PBEsol on HSE06 geometries run on argutite (GeO2), Pt replacing Ge (PtGe), charge +1, spin 1/2, about D2h symmetry, nucleus: Pt with 6 O at 1.91 to 1.95 Å, part of the defect and with the most spin (remark: transition-metal guests' couplings missed their lab check; the orbital term is left out, and may be large) finished: axial ¹⁹⁵Pt hyperfine coupling b (A∥ = a + 2b) = -159 MHz
PBEsol on HSE06 geometries run on cubic diamond (C), Pt substitutional (PtC), charge -2, spin 1, about C3v symmetry, nucleus: Pt with 7 C at 1.89 to 2.52 Å, part of the defect and with the most spin (remark: transition-metal guests' couplings missed their lab check; the ground state is unsure; the orbital term is left out, and may be large) finished: axial ¹⁹⁵Pt hyperfine coupling b (A∥ = a + 2b) = -204 MHz